Task: estimate the r2SCAN result for vacancy-mediated Sn diffusion in Ta2AlC [P63/mmc] (on Al's site, paired with a vacancy of Al).
Answer: transition-state tin magnetic moment 0 μ_B, relaxation volume ΔV_rel at the transition state 5.2 Å3, minimum Sn-Ta distance at the transition state 2.82 angstrom and minimum Sn-Al distance at the transition state 3.04 angstrom